DFT results

Compound, Symmetry, System, Method, Calculated widest gap near the Fermi level [eV], Calculated gap between filled and empty levels [eV]
ordered Mg₀.₄Cd₀.₆S₀.₂Se₀.₈, Cm, "neutral selenium vacancy defect (site 2 of 4), periodic cell with 30 atoms", MN12-SX, 2.207, 2.207